Computed values

Fe3Al2O6 (Pnnm) by PBE+U → average volume per atom 12 Å³ per atom
hexagonal TaWS4 (No. 187), on the lattice of TaWSe4 by LAK → density of states within about 0.2 eV of the Fermi energy 0.398 states/eV per atom